Relaxed structures from a DFT study of Al on Hf's site near the interface of amorphous HfO2 on amorphous Al2O3

They can include metastable forms and reference structures, such as a clean host or a free molecule. Learned potentials proposed many of the starting structures, and made any amorphous part.

A periodic cell (Al53Hf39O158, net moment 1 μB), relaxed in r2SCAN:
250
Lattice="11 0 0 0 11 0 0 0 23.3476" pbc="T T T"
Al 1.382 1.699 0.016
O 0.712 4.672 0.128
Al 3.244 7.21 0.067
Hf 10.875 6.78 0.171
Hf 4.724 2.171 0.433
O 9.773 3.046 0.549
Hf 1.453 9.743 0.467
O 2.62 0.439 0.615
O 3.543 5.526 0.666
Hf 8.336 1.744 0.78
Hf 4.733 9.82 0.997
O 4.694 7.728 1.14
O 1.707 7.72 1.208
Al 8.253 9.361 1.208
O 9.611 8.138 1.279
O 7.229 5.777 1.371
O 8.821 -0.001 1.633
O 6.559 9.781 1.707
O 1.13 2.111 1.803
O 5.143 3.753 1.809
O 10.079 5.698 1.905
Hf 0.071 3.914 2.13
Hf 5.057 5.824 2.085
O 4.649 1.166 2.151
O 0.851 9.837 2.45
O 3.416 9.928 2.518
O 7.221 1.864 2.608
Hf 2.524 0.909 2.797
O 1.595 4.631 3.062
Hf 8.359 5.461 3.109
Hf 10.367 8.551 3.149
Hf 2.475 8.252 3.269
O 8.366 9.188 3.28
O 3.59 6.618 3.352
Hf 7.376 0.004 3.453
O 9.525 3.676 3.472
Hf 5.403 2.737 3.581
O 6.459 6.508 3.591
O 0.802 7.355 3.898
O 3.54 2.077 4.127
O 9.223 7.015 4.125
O 7.102 4.084 4.23
O 4.576 4.531 4.275
O 8.987 0.681 4.513
O 1.391 0.857 4.465
Hf 2.61 5.204 4.622
Hf 7.343 8.026 4.742
O 6.205 9.838 4.668
Hf 8.449 2.66 4.965
O 10.601 9.286 5.048
O 6.497 1.637 5.078
O 2.988 8.783 5.086
Hf 10.801 0.216 5.495
O 1.878 3.566 5.546
Hf 5.717 5.634 5.668
O 5.592 7.649 5.831
O 7.669 6.211 5.868
O 4.182 0.379 6.014
Hf 10.618 7.246 5.995
Hf 4.575 9.386 6.037
Hf 2.639 1.72 6.119
O 10.071 5.187 6.091
O 1.379 6.11 6.066
O 10.343 2.202 6.158
O 8.403 8.736 6.234
O 3.816 5.807 6.519
O 8.125 3.28 6.829
O 1.418 0.105 6.862
O 4.371 2.926 6.891
Hf 0.621 4.196 7.005
Hf 5.664 1.327 7.129
O 0.944 8.259 7.302
O 9.892 10.72 7.406
O 7.71 0.924 7.478
Hf 8.431 5.222 7.465
O 6.287 5.048 7.56
Hf 7.904 9.937 7.625
Hf 2.573 6.99 7.701
O 5.848 10.214 7.652
O 1.622 2.522 7.826
O 9.621 7.029 7.81
O 3.695 8.748 7.875
Hf 9.411 1.88 8.043
O 10.07 3.87 8.4
O 1.468 5.396 8.427
Hf 0.635 9.984 8.355
O 3.824 0.862 8.607
Hf 4.845 4.102 8.579
O 5.954 2.413 8.877
O 4.084 5.957 9.279
O 10.997 0.889 9.353
O 8.414 9.294 9.393
Hf 4.265 10.014 9.422
O 8.397 5.546 9.521
Hf 2.177 1.706 9.606
O 3.176 3.556 9.705
O 2.111 10.389 9.742
Hf 9.45 7.374 9.834
O 8.833 2.226 9.947
O 0.008 8.721 9.906
O 2.237 7.352 9.966
O 5.772 8.504 9.995
Hf 2.15 5.253 10.315
O 5.876 0.001 10.37
O 0.774 3.772 10.542
Hf 9.573 4.081 10.494
Hf 5.569 1.944 10.84
O 5.606 4.025 10.754
Hf 4.501 7.192 10.851
O 10.553 6.068 10.987
Hf 7.231 9.62 11.057
O 3.7 1.478 11.229
O 3.637 9.022 11.241
Hf 10.176 0.847 11.267
Hf 1.519 8.916 11.363
O 8.374 7.881 11.474
O 1.261 1.44 11.587
O 8.236 0.288 11.741
O 8.228 4.448 12.011
Al 6.493 4.787 12.021
O 3.219 5.952 12.009
O 6.116 6.525 11.992
O 10.13 2.697 12.085
O 10.95 10.114 12.091
Al 0.839 3.163 12.219
Al 2.721 1.186 12.715
O 6.429 2.056 12.671
Al 10.744 6.274 12.758
O 1.116 7.449 12.834
Al 7.469 7.333 12.939
O 6.821 9.097 12.986
O 0.625 4.762 13.082
O 2.102 10.425 13.192
Al 8.094 1.311 13.303
O 2.212 2.877 13.355
O 9.053 6.328 13.553
Al 2.746 6.579 13.635
O 4.206 0.625 13.669
O 9.8 0.708 13.67
O 6.564 4.595 13.81
Al 8.348 4.509 13.923
Al 0.306 10.636 13.864
O 3.538 8.167 14.004
Al 5.602 1.522 14.184
O 8.598 2.78 14.278
Al 3.549 9.982 14.254
O 7.003 0.454 14.505
O 4.365 5.853 14.519
Al 1.516 4.015 14.673
O 6.748 7.267 14.696
Al 6.833 9.696 14.66
O 0.831 1.132 14.912
Al 10.175 2.046 14.923
Al 4.904 7.518 15.034
Al 5.406 4.602 15.121
O 1.94 5.768 15.057
O 10.82 9.573 15.204
O 10.816 3.727 15.298
O 5.187 9.459 15.303
O 5.246 2.808 15.357
O 8.236 9.13 15.582
O 8.399 5.135 15.771
Al 8.227 7.227 15.789
O 3.018 10.689 15.786
O 2.391 3.109 15.989
Al 2.174 1.244 16.051
O 9.999 6.991 16.134
O 9.562 1.113 16.314
Al 10.207 5.075 16.384
Al 9.347 10.311 16.363
Al 0.074 8.363 16.469
O 4.372 7.359 16.718
Al 2.21 6.135 16.804
O 5.896 4.838 16.886
Al 4.375 10.213 16.983
O 5.258 0.682 17.15
Al 5.484 2.341 17.117
O 1.625 7.81 17.14
Al 7.662 4.491 17.31
O 0.689 5.349 17.298
O 7.235 2.712 17.435
O 7.386 7.186 17.404
Al 8.496 1.496 17.637
O 10.401 9.599 17.642
O 8.076 10.787 17.734
O 2.454 1.45 17.762
Al 2.562 3.291 17.779
O 9.524 4.155 17.847
Al 5.656 7.605 17.846
O 3.2 5.141 17.888
O 5.607 9.319 18.115
O 2.996 9.987 18.207
O 4.389 3.103 18.333
Al 4.912 4.928 18.444
Al 2.156 8.563 18.659
O 1.169 3.443 18.939
Al 7.024 10.01 18.876
Al 0.139 4.922 18.971
Al 8.09 6.842 19.027
O 7.655 5.057 19.075
O 9.808 6.648 19.063
O 9.227 1.866 19.181
O 5.489 6.549 19.227
Al 2.725 0.432 19.263
Al 10.748 10.255 19.278
O 0.899 0.517 19.639
Al 8.829 3.682 19.566
O 7.698 8.521 19.714
O 0.7 8.825 19.676
O 1.154 6.139 19.851
O 3.117 7.856 19.913
O 6.832 0.254 20.19
Al 1.026 2.231 20.218
O 5.278 4.381 20.195
Al 10.923 7.341 20.179
O 2.775 1.946 20.285
Al 3.936 3.203 20.476
O 10.23 4.217 20.494
O 9.532 10.522 20.502
O 3.827 10.582 20.535
Al 8.421 1.079 20.622
O 7.854 2.869 20.825
Al 2.641 6.315 20.802
Al 5.647 5.997 21.047
Al 4.016 8.822 21.148
O 2.946 4.555 21.201
Al 5.337 0.191 21.274
O 5.06 2.145 21.415
Al 7.332 8.629 21.48
O 5.701 9.287 21.531
Al 6.423 3.274 21.649
O 4.264 6.909 21.741
O 7.145 6.907 21.704
O 10.083 7.314 21.72
O 0.57 2.541 21.912
Al 10.392 3.909 22.344
Al 9.849 10.38 22.296
O 8.755 0.893 22.355
O 6.224 4.84 22.374
O 1.82 6.588 22.372
O 0.062 8.95 22.583
O 9.304 5.338 22.741
O 8.304 9.367 22.743
O 3.226 9.028 22.827
O 5.223 0.282 23.049
Al 2.45 4.615 22.954
Al 7.624 5.723 22.997
O 0.251 0.257 23.113
O 6.703 2.53 23.293
O 2.892 2.899 23.277

A periodic cell (Al53Hf39O158, charge +1), relaxed in HSE06:
250
Lattice="11 0 0 0 11 0 0 0 23.3476" pbc="T T T"
Al 1.357 1.647 0.005
Al 3.267 7.149 0.02
O 0.737 4.57 0.176
Hf 10.975 6.597 0.321
Hf 4.725 2.235 0.45
O 9.692 3.102 0.522
Hf 1.411 9.7 0.459
O 2.528 0.359 0.592
O 3.584 5.469 0.624
Hf 8.283 1.764 0.758
Hf 4.81 9.737 0.859
O 4.733 7.665 1.047
O 1.718 7.682 1.157
O 9.882 8.25 1.192
Al 8.354 9.357 1.206
O 7.341 5.791 1.343
O 8.839 0.027 1.602
O 6.611 9.753 1.619
O 1.089 2.034 1.788
O 5.192 3.783 1.842
O 10.129 5.661 1.942
Hf 5.112 5.823 2.032
O 4.534 1.265 2.139
Hf 0.084 3.814 2.172
O 3.538 9.883 2.403
O 0.988 9.829 2.475
O 7.139 1.79 2.556
Hf 2.515 0.828 2.784
O 1.585 4.571 3.078
Hf 8.363 5.417 3.143
Hf 2.586 8.244 3.22
Hf 10.465 8.507 3.172
O 8.415 9.12 3.166
O 3.65 6.569 3.306
Hf 7.432 10.969 3.403
O 9.516 3.627 3.477
Hf 5.364 2.711 3.613
O 6.487 6.477 3.562
O 0.919 7.324 3.828
O 9.281 6.994 4.112
O 3.525 2.003 4.164
O 7.117 4.052 4.21
O 4.553 4.472 4.36
O 8.991 0.667 4.494
O 1.373 0.867 4.458
Hf 2.595 5.228 4.63
O 6.283 9.825 4.644
Hf 7.383 8.004 4.714
Hf 8.427 2.632 5.005
O 3.062 8.836 5.004
O 10.648 9.272 5.019
O 6.498 1.652 5.094
Hf 10.814 0.213 5.501
O 1.908 3.584 5.576
Hf 5.703 5.637 5.665
O 7.683 6.174 5.827
O 5.651 7.661 5.803
Hf 4.618 9.386 6.039
O 4.206 0.37 6.056
Hf 2.654 1.715 6.123
O 10.056 5.176 6.124
O 1.337 6.111 6.072
Hf 10.561 7.239 6.051
O 10.321 2.178 6.167
O 8.465 8.702 6.198
O 3.793 5.914 6.45
O 1.418 0.099 6.858
O 8.114 3.262 6.862
O 4.384 2.912 6.952
Hf 0.625 4.187 7.022
Hf 5.677 1.318 7.169
O 0.924 8.257 7.307
O 9.902 10.697 7.403
O 7.731 0.896 7.49
O 6.265 5.057 7.544
Hf 8.418 5.201 7.476
Hf 7.931 9.907 7.601
O 5.882 10.19 7.647
Hf 2.548 7.001 7.695
O 1.614 2.504 7.835
O 9.591 7.021 7.832
O 3.697 8.749 7.845
Hf 9.425 1.866 8.069
O 10.066 3.86 8.414
O 1.487 5.384 8.421
Hf 0.638 9.988 8.369
O 3.849 0.845 8.644
Hf 4.886 4.077 8.64
O 5.988 2.389 8.922
O 4.105 5.934 9.3
O 10.995 0.865 9.363
O 8.389 9.276 9.385
Hf 4.262 9.985 9.43
O 8.393 5.536 9.526
Hf 2.195 1.696 9.616
O 3.185 3.543 9.697
O 2.116 10.379 9.747
O 2.246 7.342 9.946
Hf 9.431 7.371 9.859
O 0.003 8.713 9.911
O 8.865 2.216 9.972
O 5.76 8.495 10.006
Hf 2.182 5.249 10.304
O 5.849 10.978 10.403
Hf 9.579 4.088 10.515
O 0.782 3.808 10.568
O 5.608 4.004 10.781
Hf 5.571 1.916 10.874
Hf 4.504 7.183 10.868
O 10.514 6.073 11.018
Hf 7.226 9.616 11.066
O 3.622 9.004 11.246
Hf 10.173 0.865 11.288
O 3.692 1.496 11.251
Hf 1.509 8.911 11.367
O 8.361 7.884 11.49
O 1.261 1.458 11.587
O 8.228 0.288 11.752
O 8.225 4.45 12.03
Al 6.494 4.778 12.042
O 3.204 5.96 12.016
O 6.115 6.513 12.004
O 10.138 2.717 12.098
O 10.96 10.124 12.096
Al 0.842 3.18 12.234
Al 2.713 1.198 12.73
O 6.43 2.057 12.698
Al 10.732 6.274 12.779
O 1.104 7.447 12.84
Al 7.458 7.329 12.955
O 6.805 9.089 12.991
O 0.613 4.768 13.117
O 2.098 10.445 13.211
Al 8.086 1.31 13.319
O 2.196 2.881 13.379
O 9.04 6.334 13.579
Al 2.724 6.587 13.643
O 4.206 0.631 13.672
O 9.803 0.725 13.66
O 6.559 4.596 13.829
Al 8.344 4.514 13.936
Al 0.305 10.649 13.867
O 3.519 8.175 14.02
Al 5.598 1.52 14.202
O 8.595 2.784 14.285
Al 3.541 9.996 14.263
O 6.995 0.446 14.517
O 4.351 5.856 14.516
Al 1.494 4.029 14.688
O 6.731 7.278 14.713
Al 6.815 9.683 14.662
O 0.815 1.145 14.929
Al 10.169 2.06 14.924
Al 4.882 7.517 15.039
Al 5.387 4.605 15.123
O 1.931 5.776 15.076
O 10.801 9.582 15.194
O 10.803 3.74 15.334
O 5.168 9.468 15.315
O 5.228 2.81 15.37
O 8.22 9.127 15.583
O 8.393 5.147 15.791
Al 8.215 7.234 15.803
O 3.027 10.734 15.789
O 2.38 3.134 16.006
Al 2.163 1.273 16.053
O 9.984 7.005 16.17
O 9.536 1.117 16.299
Al 9.325 10.32 16.343
Al 10.204 5.101 16.406
Al 0.059 8.383 16.463
O 4.355 7.333 16.723
Al 2.208 6.149 16.814
O 5.866 4.833 16.895
Al 4.369 10.258 16.979
Al 5.474 2.378 17.132
O 1.615 7.827 17.125
O 5.257 0.716 17.21
Al 7.641 4.528 17.317
O 0.68 5.38 17.338
O 7.229 2.746 17.424
O 7.37 7.188 17.419
Al 8.462 1.504 17.605
O 10.374 9.622 17.621
O 8.04 10.804 17.718
O 2.445 1.47 17.764
Al 2.544 3.308 17.788
Al 5.644 7.622 17.827
O 9.535 4.223 17.89
O 3.186 5.16 17.924
O 5.571 9.33 18.089
O 2.989 10.001 18.197
O 4.371 3.124 18.379
Al 4.907 4.957 18.457
Al 2.154 8.577 18.635
Al 6.968 10.05 18.849
O 1.169 3.442 18.96
Al 0.123 4.895 18.993
O 9.183 1.888 19.145
O 7.617 5.056 19.077
Al 7.982 6.865 19.089
Al 2.706 0.434 19.25
O 5.519 6.579 19.231
Al 10.718 10.28 19.244
O 9.685 6.714 19.272
O 0.88 0.521 19.631
Al 8.804 3.692 19.551
O 0.685 8.845 19.611
O 7.585 8.577 19.725
O 1.095 6.131 19.895
O 3.074 7.841 19.913
O 6.773 0.243 20.204
Al 1.025 2.221 20.226
O 5.274 4.411 20.216
Al 10.934 7.39 20.191
O 2.768 1.92 20.293
Al 3.936 3.189 20.406
O 9.472 10.57 20.439
O 10.214 4.168 20.508
O 3.826 10.56 20.522
Al 8.356 1.112 20.572
O 7.813 2.88 20.789
Al 2.63 6.27 20.781
Al 5.676 6.014 21.046
Al 3.982 8.817 21.139
O 2.933 4.511 21.166
Al 5.284 0.246 21.285
O 5.053 2.166 21.377
Al 7.278 8.686 21.487
Al 6.396 3.314 21.61
O 4.26 6.889 21.706
O 7.197 6.946 21.666
O 5.639 9.295 21.704
O 0.544 2.493 21.924
O 10.495 7.755 21.909
O 0.035 9.041 22.225
Al 9.755 10.465 22.219
O 8.691 0.93 22.315
Al 10.395 3.892 22.34
O 6.317 4.886 22.351
O 1.839 6.46 22.391
O 9.444 5.49 22.672
O 8.343 9.353 22.726
O 3.158 8.972 22.789
Al 2.464 4.568 22.927
Al 7.721 5.768 22.962
O 0.192 0.166 23.088
O 5.17 0.35 23.055
O 6.68 2.571 23.257
O 2.87 2.849 23.271

A periodic cell (Al53Hf39O158, charge +1), relaxed in HSE06:
250
Lattice="11 0 0 0 11 0 0 0 23.3476" pbc="T T T"
Al 3.29 7.082 0.03
O 0.725 4.517 0.177
Hf 0.037 6.609 0.248
Hf 4.732 2.296 0.43
Hf 1.244 9.514 0.392
O 9.636 3.084 0.509
O 2.372 0.207 0.573
O 3.629 5.377 0.624
Hf 8.23 1.731 0.746
O 7.715 7.17 0.721
Hf 4.794 9.702 0.817
O 4.673 7.634 1.106
O 10.183 8.433 1.141
O 1.782 7.581 1.177
Al 8.323 9.11 1.159
O 7.393 5.856 1.336
O 8.763 10.913 1.491
O 6.58 9.704 1.59
O 1.012 1.979 1.732
O 5.298 3.785 1.854
O 10.102 5.694 1.98
O 4.415 1.357 2.092
Hf 0.059 3.805 2.142
Hf 5.054 5.782 2.102
O 3.658 9.927 2.443
O 7.09 1.692 2.539
O 1.101 9.767 2.493
Hf 2.467 0.762 2.734
O 1.58 4.513 3.052
O 8.451 8.965 3.074
Hf 2.668 8.276 3.18
Hf 10.556 8.407 3.169
Hf 8.451 5.392 3.346
O 3.664 6.558 3.347
Hf 7.473 10.849 3.273
O 9.527 3.596 3.521
O 6.521 6.448 3.541
Hf 5.327 2.666 3.616
O 1.041 7.256 3.821
O 3.51 1.939 4.176
O 7.112 3.987 4.201
O 9.386 6.986 4.206
O 4.528 4.468 4.296
O 8.969 0.598 4.45
O 1.332 0.866 4.424
Hf 2.523 5.276 4.603
O 6.334 9.786 4.608
Hf 7.407 7.978 4.712
Hf 8.383 2.547 5.02
O 3.105 8.823 4.993
O 10.687 9.235 4.99
O 6.444 1.675 5.15
Hf 10.804 0.186 5.478
O 1.911 3.598 5.572
Hf 5.686 5.604 5.626
O 7.719 6.059 5.703
O 5.698 7.63 5.812
Hf 4.649 9.372 6.032
O 4.194 0.344 6.09
Hf 2.641 1.702 6.091
O 10.072 5.17 6.141
O 1.331 6.115 6.1
Hf 10.564 7.251 6.095
O 10.286 2.125 6.151
O 8.484 8.663 6.202
O 3.792 5.909 6.426
O 1.411 0.09 6.835
O 8.118 3.241 6.864
O 4.382 2.915 6.954
Hf 0.647 4.188 7.038
Hf 5.672 1.315 7.173
O 0.941 8.259 7.327
O 9.908 10.666 7.398
O 7.742 0.88 7.483
O 6.277 5.076 7.512
Hf 8.429 5.168 7.467
Hf 7.943 9.89 7.599
O 5.901 10.175 7.643
Hf 2.571 6.999 7.698
O 1.61 2.489 7.83
O 9.571 7.013 7.841
O 3.721 8.742 7.835
Hf 9.437 1.846 8.069
O 10.069 3.846 8.409
O 1.501 5.384 8.429
Hf 0.65 9.993 8.37
Hf 4.901 4.085 8.626
O 3.877 0.849 8.67
O 6.008 2.405 8.917
O 4.121 5.942 9.292
O 10.997 0.855 9.361
O 8.392 9.274 9.39
Hf 4.278 9.978 9.429
O 8.396 5.518 9.519
Hf 2.212 1.701 9.618
O 3.202 3.549 9.679
O 2.131 10.38 9.743
O 2.259 7.34 9.947
Hf 9.434 7.364 9.869
O 0.007 8.71 9.912
O 8.872 2.207 9.975
O 5.774 8.492 10.013
Hf 2.199 5.246 10.307
O 5.858 10.976 10.412
Hf 9.578 4.08 10.518
O 0.798 3.805 10.566
O 5.614 4.012 10.784
Hf 5.578 1.923 10.865
Hf 4.52 7.18 10.874
O 10.516 6.064 11.017
Hf 7.236 9.616 11.076
O 3.633 9.001 11.244
Hf 10.183 0.862 11.292
O 3.699 1.52 11.255
Hf 1.518 8.909 11.365
O 8.369 7.879 11.497
O 1.271 1.456 11.584
O 8.239 0.286 11.758
O 8.232 4.447 12.036
O 3.214 5.959 12.013
O 6.127 6.513 12.022
O 10.151 2.717 12.099
Al 6.502 4.774 12.054
O 10.971 10.124 12.101
Al 0.854 3.18 12.233
Al 2.722 1.204 12.731
O 6.444 2.065 12.69
Al 10.738 6.271 12.777
O 1.11 7.445 12.831
Al 7.477 7.326 12.974
O 6.828 9.085 13.005
O 0.624 4.769 13.117
O 2.108 10.45 13.22
Al 8.099 1.317 13.321
O 2.206 2.888 13.379
O 9.055 6.325 13.576
Al 2.73 6.588 13.639
O 4.223 0.635 13.656
O 9.813 0.732 13.662
O 6.568 4.587 13.843
Al 0.312 10.654 13.874
Al 8.354 4.526 13.958
O 3.526 8.176 14.011
Al 5.61 1.529 14.187
O 8.61 2.793 14.286
Al 3.56 10.003 14.262
O 7.002 0.454 14.519
O 4.358 5.844 14.498
Al 1.498 4.051 14.688
O 6.74 7.28 14.741
Al 6.817 9.688 14.672
O 0.826 1.162 14.918
Al 10.185 2.079 14.92
Al 4.884 7.509 15.028
Al 5.388 4.596 15.131
O 1.934 5.798 15.079
O 10.797 9.6 15.207
O 5.162 9.481 15.3
O 5.237 2.787 15.394
O 10.811 3.765 15.352
O 8.207 9.139 15.622
O 8.404 5.165 15.81
O 3.055 10.78 15.783
Al 8.206 7.253 15.871
Al 2.165 1.302 16.046
O 2.387 3.154 15.998
O 9.979 7.029 16.203
O 9.567 1.147 16.302
Al 10.221 5.134 16.433
Al 9.313 10.35 16.358
Al 0.051 8.409 16.489
O 4.337 7.302 16.7
Al 2.235 6.193 16.814
O 5.855 4.849 16.897
Al 4.344 10.281 16.99
O 1.617 7.863 17.138
Al 5.501 2.373 17.159
O 5.297 0.702 17.336
O 7.244 2.807 17.432
Al 7.633 4.626 17.36
O 0.699 5.433 17.363
O 7.381 7.14 17.49
Al 8.479 1.565 17.585
O 10.352 9.643 17.632
O 8.011 10.88 17.68
O 2.452 1.492 17.756
Al 2.54 3.329 17.779
Al 5.64 7.597 17.809
O 9.564 4.312 17.94
O 3.175 5.156 17.919
O 5.516 9.307 18.02
O 2.963 10.02 18.2
O 4.37 3.126 18.385
Al 4.883 4.951 18.442
Al 2.132 8.596 18.666
Al 6.843 10.174 18.749
O 1.193 3.474 18.967
Al 0.169 4.944 19.031
O 9.174 1.92 19.139
O 7.635 5.096 19.127
Al 2.67 0.447 19.246
O 5.415 6.557 19.194
Al 10.695 10.299 19.248
Al 7.973 6.94 19.271
O 0.84 0.569 19.591
Al 8.824 3.73 19.562
O 9.662 6.91 19.562
O 7.481 8.736 19.626
O 0.705 8.922 19.658
O 3.066 7.844 19.929
O 1.078 6.191 19.96
O 6.701 0.301 20.179
Al 0.999 2.244 20.224
O 5.301 4.387 20.218
O 2.753 1.914 20.303
Al 3.941 3.171 20.383
Al 10.995 7.515 20.449
O 9.428 10.581 20.425
Al 8.301 1.146 20.534
O 10.267 4.125 20.516
O 3.813 10.564 20.532
O 7.825 2.914 20.796
Al 2.652 6.251 20.78
Al 5.675 6.012 20.96
O 2.948 4.48 21.14
Al 3.948 8.823 21.154
Al 5.242 0.302 21.297
O 7.286 6.942 21.25
O 5.058 2.206 21.401
Al 7.218 8.728 21.369
Al 6.408 3.393 21.604
O 4.288 6.864 21.704
O 5.602 9.283 21.769
O 0.501 2.405 21.943
O 0.017 8.069 22.143
Al 9.564 10.454 22.188
O 8.545 0.901 22.291
Al 10.393 3.861 22.347
O 6.418 5.003 22.313
O 1.904 6.324 22.421
O 9.523 5.524 22.593
O 8.341 9.223 22.645
Al 7.832 5.962 22.739
O 3.096 8.902 22.776
Al 2.459 4.526 22.913
O 0.089 10.896 22.897
O 5.127 0.383 23.073
O 6.686 2.642 23.248
O 2.843 2.789 23.25
Al 1.358 1.574 23.327
